Computed values

Compound & Space group & Theory & Result \\
\hline
Li4PdHg2Cd & I4/mmm & DFT (r2SCAN) & bulk modulus 45 GPa \\
TlCa$_2$BiTe$_4$ & No. 65 & r²SCAN+rVV10 & formation energy -1.12 eV per atom \\